Calculated properties

Task: estimate the PBE0-D3(BJ) result for gaseous [V(NHMe)4]2 (remark: a ground state's spin is unsure).
Answer: dipole moment 0.17 D, HOMO energy -5.55 eV, calculated HOMO-LUMO gap 4.50 eV, zero-point energy 1144.7 kJ/mol, standard entropy at 298 K 763 J/(mol K) and harmonic wavenumber of the strongest infrared band 2990 cm-1

Q: What does ωB97M-V without VV10//ωB97X-D3(BJ) give for gaseous OsO3F (name: fluorotrioxoosmium)?
A: The dipole moment is 1.08 D.

Q: What does ωB97X-D3(BJ) give for gaseous CoH(cyclo[NSiH2NHSiH2])Cp(CO)?
A: The dipole moment is 3.76 D.

Q: What does rev-vdW-DF2 give for gaseous Ga(C6H15N)Cl3 (C6H15N has SMILES CCN(CC)CC) (from the crystal with space group Pna21, 4 formula units per primitive cell, hypothetical packing copied from the Al analogue, an ordered model of a disordered crystal)?
A: The dipole moment is 7.26 D, the mean Ga-Cl bond length is 2.176 Å and the mean Ga-N bond length is 2.099 Å.

Q: What does ωB97M-V without VV10//ωB97X-D3(BJ) give for gaseous Ir(EtCp) (name: (ethylcyclopentadienyl)iridium)?
A: The dipole moment is 0.64 D.

Task: estimate the ωB97M-V without VV10//ωB97X-D3(BJ) result for gaseous PhCHO (name: benzaldehyde).
Answer: dipole moment 3.31 D and mean static electronic polarizability 12.8 Å³

Q: What does scalar-relativistic r2SCAN give for a two-atom system of uncharged Mg and S in free space (lowest state found, positive when the dipole vector (− to +) points toward S)?
A: The dipole moment (0.125 Å apart) is 2.61 D, the dipole moment (0.15 Å apart) is 2.68 D, the dipole moment (0.2 Å apart) is 2.84 D, the dipole moment (0.25 Å apart) is 2.99 D, the dipole moment (0.3 Å apart) is 1.89 D and the dipole moment (0.35 Å apart) is -0.56 D.

Task: estimate the ωB97M-V without VV10//ωB97X-D3(BJ) result for gaseous SiOCl(OH) (name: chloro(hydroxo)oxosilicon).
Answer: dipole moment 2.97 D